Calculated properties

formula	symmetry	system	theory	result
actinium(III) oxide	P-3m1	(0001) biaxial strain, ε = -1%	PET-OMat-S (machine-learned potential)	total energy per atom referenced to zero strain 2.394 meV per atom; mean in-plane stress (negative in compression) -2.100 GPa
MgYCu2	Fm-3m	-	r2SCAN	bulk modulus B0 75 GPa
Cu3Ni2Co2	Imm2	uniaxially strained by -1% along [001]	r2SCAN	maximum first-shell bond length around copper 2.531 Å; ⟨ε⊥⟩ 0.315 %
NaYIn2Br6	R3	-	r2SCAN	C33 16.35 GPa; C44 7.19 GPa; Poisson's ratio (Hill) 0.351; longitudinal sound velocity vl (polycrystalline) 2.394 km/s; transverse elastic wave velocity in the polycrystal 1.148 km/s; θD from the mean sound velocity 118.1 K
Al2Pd5Mg	I4/mmm	-	GAM	density of states within about 0.2 eV of the Fermi energy 0.364 states/eV per atom
AlMnSc	Imma	-	MACE-MPA-0 (machine-learned potential)	E_f -0.3 eV per atom
UGe3	Pm-3m	-	PBEsol	density of states within about 0.2 eV of the Fermi energy 0.948 states/eV per atom; Fermi-surface average of vF 3.359 10⁵ m/s; Voigt–Reuss–Hill shear modulus 77.46 GPa; Hill Young's modulus EH 193.1 GPa; C11 203.6 GPa; C12 88.27 GPa
ZrInAl2	P4/mmm	-	PBEsol	density of states within about 0.2 eV of the Fermi energy 0.509 states/eV per atom; Voigt–Reuss–Hill shear modulus 47.50 GPa; Hill Young's modulus EH 122.9 GPa; C11 143.0 GPa; C12 96.12 GPa; C13 61.54 GPa
La2Pd2O7	Fd-3m	-	HSE06	mean atomic volume 13 Å3/atom
Cu2InYTe4	P2/m	-	r2SCAN	median optical transition energy 3.027 eV
C14H16Cl2N2O6	P-1	(100) biaxial strain, ε = -2.4%	rVV10	total energy per atom referenced to zero strain 1.022 meV per atom; mean in-plane stress (negative in compression) -0.740 GPa
V2HfSiC4	P3m1	-	r2SCAN	mean atomic volume 12 Å3/atom